Calculated properties

When Au₂NiPd₄ (space group Cmmm) is calculated with r2SCAN, the heat of formation is -0.03 eV/atom.

We ran r2SCAN+U on CeNaO₂ (space group I4₁/amd) and found that its heat of formation is -3.00 eV/atom.

We ran r2SCAN on magnesium titanium phosphate (space group R-3) and found that its heat of formation is -2.80 eV/atom.

When AgBr₄CsCu₂ (space group I222) is calculated with r2SCAN+rVV10, the heat of formation is -0.75 eV/atom.